First-principles data

GeAs2Te4 in P6_3mc, No. 186 by rev-vdW-DF2 → volume 28 A^3/atom
Cs2Ba4Sc20Hf2Ge6N17 in I4/mmm, No. 139 by r2SCAN meta-GGA → volume 18 A^3/atom
Hf4Ge2Si4SbTe in Amm2, No. 38 by GGA-PBEsol → volume 18 A^3/atom
HfTl in Cmcm by GGA-PBEsol → volume 22 A^3/atom